First-principles data

Crystal	Space group	Functional	Result
NaMg₂AlSe₄	I-42m, tetragonal	vdW-DF2	second-order elastic constant C44 23.47 GPa; maximum zone-centre vibrational frequency of the computational cell 323.3 cm^-1; ν_H 0.328; polycrystalline longitudinal sound velocity 4.358 km s⁻¹; aggregate shear-wave velocity V_S 2.203 km s⁻¹; Debye temperature (elastic) 242.3 K
Ca5Ir3S12	P-62m	SevenNet-l3i5 (machine-learned potential)	second-order elastic constant C44 22.70 GPa; maximum zone-centre vibrational frequency of the computational cell 336.6 cm^-1; ν_H 0.324; polycrystalline longitudinal sound velocity 4.318 km s⁻¹; aggregate shear-wave velocity V_S 2.204 km s⁻¹; Debye temperature (elastic) 266.2 K
SrCaF2	R-3m	SevenNet-l3i5 (machine-learned potential)	second-order elastic constant C44 20.20 GPa; ν_H 0.229
Sc₅CN₄	I4/m, tetragonal	PET-OMAD-S (machine-learned potential)	second-order elastic constant C44 129.7 GPa; ν_H 0.215; polycrystalline longitudinal sound velocity 9.317 km s⁻¹; aggregate shear-wave velocity V_S 5.614 km s⁻¹; Debye temperature (elastic) 822.1 K
AgGa₂AsSe₂	I-4m2, tetragonal	MACE-MPA-0 (machine-learned potential)	second-order elastic constant C44 21.22 GPa; ν_H 0.346; polycrystalline longitudinal sound velocity 3.773 km s⁻¹; aggregate shear-wave velocity V_S 1.832 km s⁻¹; Debye temperature (elastic) 208.9 K
Mn₅ZnGa₄	P4/mmm, tetragonal	PET-OMat-S (machine-learned potential)	second-order elastic constant C44 82.18 GPa; ν_H 0.220; polycrystalline longitudinal sound velocity 4.808 km s⁻¹; aggregate shear-wave velocity V_S 2.879 km s⁻¹; Debye temperature (elastic) 398.1 K
HfPdAgAl	F-43m, cubic	PBEsol	second-order elastic constant C44 54.65 GPa; ν_H 0.416
Zr₂Co₂Cu	P4/mbm, tetragonal	PET-OMat-S (machine-learned potential)	second-order elastic constant C44 48.38 GPa; ν_H 0.397; polycrystalline longitudinal sound velocity 4.803 km s⁻¹; aggregate shear-wave velocity V_S 1.983 km s⁻¹; Debye temperature (elastic) 267.6 K